Simulation summary

[LC-ωPBE] Li2MgI4 [C2/m]: elastic Debye temperature θD = 150.0 K
[PBEsol] In3GaP3As [Pm]: lowest zone-center optical phonon frequency (negative if imaginary) = 52.91 cm-1
[PBEsol] NaBeSb [P-6m2]: lowest zone-center optical phonon frequency (negative if imaginary) = 103.5 cm-1
[PBEsol] CdHg5Te6 [P3m1], -1.6% strain applied along the [0001] axis: lowest zone-center optical phonon frequency (negative if imaginary) = 14.56 cm-1
[r2SCAN+SOC] W3Cu2 [I4/mmm]: formation energy from the elements = 0.35 eV per atom
[r2SCAN] HfNbZnIn [P4mm]: near-Fermi-level density of states (DOS, window half-width ≈ 0.2 eV) = 0.525 states/eV per atom, Fermi velocity averaged over the Fermi surface = 4.153 10⁵ m/s
[rev-vdW-DF2] Ti2Al [I4/mcm]: mean atomic volume = 16.9 Å³ per atom
[PBEsol] Ba3CaS4 [Cmmm] (remark: without LO-TO splitting): highest optical phonon frequency at Γ = 250 cm-1
[HSE06] Y2AuCu [P4/mmm]: formation energy from the elements = -0.59 eV per atom
[PBEsol] GaB3N4 [Cm]: electron effective mass = 0.48 mₑ
[mTASK] Sn3MgO4 [Amm2], +4.5% shear, axes [010] and [100]: computed band-gap energy = 2.26 eV
[EV93] MgGeF4 [Amm2]: average high-frequency dielectric constant = 2.915, directionally averaged long-wavelength refractive index = 1.707
[r2SCAN+rVV10] HfTiMoAu [P4mm]: Fermi velocity averaged over the Fermi surface = 3.973 10⁵ m/s
[SCAN] Mg2ZnS3 [P63/mcm]: formation energy from the elements = -1.37 eV per atom
[r2SCAN+rVV10] rock-salt PbTe [Fm-3m], +3.6% uniaxial strain along [111]: energy difference ΔE with respect to the unstrained lattice = 5.635 meV/atom, uniaxial normal stress (compression negative) = 1.518 GPa
[PBEsol] NaLiCdO2 [P3m1]: lowest zone-center optical phonon frequency (negative if imaginary) = 118.0 cm-1